erbium orthoaluminate perovskite, (120) facet / DFT (r2SCAN) / surface energy 1.92 J/m²
CuLuO3 [Pnma], (301) facet / DFT (r2SCAN) (remark: may be polar) / surface energy 1.38 J/m²